Calculated properties

We ran LDA on a (11-20) slab of In4GaAs3Sb2 in R3m (4.4 Å film) (remark: doubtful: it includes the strain energy of another functional's geometry) and found that its surface formation energy is 0.45 J m-2.

We ran PBEsol on a (101) slab of CeRuAsO in P4/nmm (10.8 Å film) and found that its surface formation energy is 1.65 J m-2.

We ran optPBE-vdW on a (100) slab of Rh-Ni compound Rh3Ni in I4/mmm (7.4 Å film) (remark: doubtful: it includes the strain energy of another functional's geometry) and found that its surface formation energy is 2.43 J m-2.

We ran PET-OMat-S+D3(BJ) (machine-learned potential) on the (110) surface of ZrRuIrAl in F-43m (6.6 Å film) and found that its surface formation energy is 2.77 J m-2.